formula, space group, method, remark, ionic Pockels coefficient r63 [pm/V], ionic Pockels coefficient r41 [pm/V]
ordered Mg0.5Cd0.25Zn0.25S, I-42m, r²SCAN, signs depend on the cell's orientation, 0.37, 0.14